First-principles data

NaGe2N3 [#36] by a calculation of effective masses (r2SCAN on HSE06's structure, without spin-orbit coupling) -> smallest principal effective mass of holes 1.73 m0, hole effective mass in the heaviest direction 6.04 m0, vertical energy spacing from the valence band edge to the next band below 0.06 eV, smallest vertical gap to the next band up among states near the conduction band edge 1.81 eV, smallest separation ΔE_min to the next band for near-edge hole states 0.00 eV
BeLi2SbH [#156] by a calculation of effective masses (r2SCAN on HSE06's structure, without spin-orbit coupling) -> smallest principal effective mass of holes 0.23 m0, hole effective mass in the heaviest direction 10.68 m0, vertical energy spacing from the valence band edge to the next band below 0.00 eV, smallest vertical gap to the next band up among states near the conduction band edge 3.49 eV, smallest separation ΔE_min to the next band for near-edge hole states 0.00 eV
zircon-type YAsO4 [#141] by a calculation of effective masses (r2SCAN on HSE06's structure, without spin-orbit coupling) -> smallest principal effective mass of holes 2.62 m0, hole effective mass in the heaviest direction 6.51 m0, vertical energy spacing from the valence band edge to the next band below 0.36 eV, smallest vertical gap to the next band up among states near the conduction band edge 1.86 eV, smallest separation ΔE_min to the next band for near-edge hole states 0.02 eV
double perovskite MgSr2TeO6 [#87] by a calculation of effective masses (r2SCAN on HSE06's structure, without spin-orbit coupling) -> smallest principal effective mass of holes 1.17 m0, hole effective mass in the heaviest direction 2.85 m0, vertical energy spacing from the valence band edge to the next band below 0.00 eV, smallest vertical gap to the next band up among states near the conduction band edge 2.48 eV, smallest separation ΔE_min to the next band for near-edge hole states 0.00 eV